First-principles data

Formula; Symmetry; Case; Functional; Remark; Result
Ta3Nb4C7; R-3m; -; PET-MAD-S 1.6 (machine-learned potential); -; "second-order elastic constant C44 186.3 GPa; VRH Poisson's ratio 0.264"
Hf2Lu5N8Sc; Immm, no. 71; -; DFT (PBEsol); -; V/N 12.3 Å3/atom
Pd2Pt3Zn4; P-3m1, no. 164; neutral point defect V_Pd, 36-site supercell; DFT (PBEsol); -; DOS within ~0.4 eV of E_F 0.323 states/eV per atom
Ga6Al2N5As3; P1; neutral Ga-on-Al antisite (next to 4 N), 32-atom cell; HSE12s; -; DOS within ~0.4 eV of E_F 0.028 states/eV per atom
Ca4GeTe5; I4/mmm, no. 139; -; DFT (PBEsol); doubtful: the k-mesh, or the interpolation on it, may be too coarse; "strong-absorption onset (α = 10 μm⁻¹) 1.527 eV; optical reflectance for 589 nm light 27.36 %; refractive index at 589 nm 2.933; imaginary part of the refractive index at 589 nm 0.826"
(11-20)-oriented Ni5Pd surface; P-6m2, no. 187; 6.3 Å slab; DFT (PBEsol); -; magnetic moment per atom 0.64 Bohr magnetons per atom
Cr2VW; P4/mmm, no. 123; point defect Nb_W, substitution level 1/8; OFR2; -; DOS within ~0.4 eV of E_F 0.673 states/eV per atom
La2N2Pt; I4/mmm, no. 139; point defect P_N, substitution level 1/10; hybrid DFT (HSE06); -; energy of substitution 0.78 eV
Co4FeHf; F-43m, no. 216; -; SCAN+rVV10; -; "DOS within ~0.4 eV of E_F 0.840 states/eV per atom; spin polarization P close to the Fermi level -52.21 %; maximum local spin moment 3.075 μB"
As4CoRh3S4; R3, no. 146; -; DFT (PBEsol); -; formation energy -0.66 eV per atom
BeNa2Se4Sn; I-42m, no. 121; -; PET-OMAD-S (machine-learned potential); -; "second-order elastic constant C11 43.50 GPa; second-order elastic constant C12 40.40 GPa; second-order elastic constant C13 25.15 GPa; second-order elastic constant C33 70.07 GPa; second-order elastic constant C44 -2.46 GPa; maximum phonon frequency at Γ (simulation cell) 509.9 1/cm"
(110)-oriented CoFeNi3 surface; Cmcm, no. 63; 13.8 Å slab; EAM (force field); -; surface energy per unit area 2.03 J/m2
CaSiSr; P31m, no. 157; neutral point defect N_i, 27-site supercell; PBEsol+D3(BJ); -; calculated HOMO-LUMO gap 0.000 eV
AsBa4; Pm-3m, no. 221; -; SCAN+rVV10; doubtful: it includes the strain energy of another functional's geometry; formation energy -0.53 eV per atom
Al2CoHf2Ir2Ni; P-4m2, no. 115; -; DFT (r2SCAN); -; "DOS within ~0.4 eV of E_F 0.414 states/eV per atom; spin polarization P close to the Fermi level 30.28 %; maximum local spin moment 1.443 μB"
(100)-oriented MgScY surface; P4/nmm, no. 129; 8.4 Å slab; DFT (r2SCAN); -; surface energy per unit area 1.15 J/m2
(010)-oriented CdPb5S6 surface; C2/m, no. 12; 6.2 Å slab; BEEF-vdW; doubtful: it includes the strain energy of another functional's geometry; surface energy per unit area 0.57 J/m2
(10-10)-oriented CdPbSe2 surface; P63mc, no. 186; 3.7 Å slab; DFT (PBEsol); -; ionization potential (IP) 5.10 eV
InGa2Al5P8; Pm; neutral Al-on-Ga antisite (site 1 of 2), 32-atom cell, from the pure elements; hybrid DFT (HSE06); doubtful: it includes the strain energy of another functional's geometry; ΔE_f -0.45 eV
CuIn3Pd2; P4/mmm, no. 123; -; DFT (r2SCAN); -; "unit-cell parameter a 3.303 Å; unit cell dimension c 9.468 Å; density 9.983 g/cm³; avg. NN distance r_NN 2.812 Å; mean nearest-neighbour (NN) distance of copper for a coordination number of 14 2.988 Å"
Sc6IrAs2; P-62m; -; DFT-LDA; -; calculated energy gap 0.00 eV
(101)-oriented MoV8 surface; I4/mmm, no. 139; 5.6 Å slab; N12; -; vacuum work function 3.51 eV
GeSi3; P3m1, no. 156; point defect Al_Si (site 3 of 6), substitution level 1/24; DFT (PBEsol); -; calculated HOMO-LUMO gap 0.000 eV
Ta2Ru5Al3; P-1; -; vdW-DF-C09; -; DOS within ~0.4 eV of E_F 0.400 states/eV per atom
Al4InSr2Zn3; P-4m2, no. 115; neutral point defect Sr_Al (site 1 of 3), 30-atom host supercell, chemical potentials taken from the elemental phases; MACE-MPA-0 (machine-learned potential); -; ΔE_f 1.50 eV
CF2Sc2; R-3m, no. 166; two-dimensional (2D) nanosheet, 3-layer-thick film; HSE06+D3; -; E_vac − E_CBM 3.48 eV
AuY; P21/m, no. 11; -; DFT-LDA; -; DOS within ~0.4 eV of E_F 0.657 states/eV per atom
MgCd2HgTe4; Amm2; In substituting for Cd, 1 in 8; r²SCAN+SOC; doubtful: it includes the strain energy of another functional's geometry; energy of substitution 0.96 eV
Ga2S4Se; I4/m, no. 87; -; PET-MAD-S 1.6 (machine-learned potential); -; formation energy -0.53 eV per atom
Pd9GaSn2; P4/mmm; -; optB88-vdW; -; "second-order elastic constant C33 178.1 GPa; second-order elastic constant C44 58.56 GPa; VRH Poisson's ratio 0.367"
TiZn4Zr5; P4/mmm, no. 123; neutral point defect V_Ti, 40-site supercell; vdW-DF; -; DOS within ~0.4 eV of E_F 0.876 states/eV per atom
NbRh; P4/mmm, no. 123; point defect In_Nb, with 25% indium; AM05; -; DOS within ~0.4 eV of E_F 0.776 states/eV per atom